## Pb4CdTe5 (I4/mmm)
r²SCAN shifted to the HSE06 gap with spin–orbit coupling results
calculated absorption onset relative to the band gap: 0.10 eV
optical absorption edge at 10 μm⁻¹ (direct transitions only): 1.00 eV
absorption coefficient at 589 nm from direct transitions: 94 per μm
theoretical maximum power conversion efficiency of a 0.5 μm thick solar cell from direct absorption: 11.6 %